Computed values

formula  case  functional  remark  net Sc growth per cycle (100 °C) [atoms/nm²]  net Sc growth per cycle (200 °C) [atoms/nm²]  net Sc growth per cycle (400 °C) [atoms/nm²]
thermal ALD of ScSi on Sc/Si-terminated ScSi(010) (axes c < a < b) from Sc(acac)3, then SiH2Cl2  doses: 10 Pa for 2 s then 100 Pa for 10 s, with 5 s purges, acac: acetylacetonate  a mean-field microkinetic model on optB88-vdW//rev-vdW-DF2 (worse than guessing on published processes)  this model missed its lab check; the model has no silicide that is richer in Si; the precursor already loosens a ligand as it lands; the model has no sink for the precursor's carbon, so any that stays limits growth; no growth of ScSi, with solid SiC favoured; that may be false, as this functional puts deposition too far uphill  0.00  0.00  0.00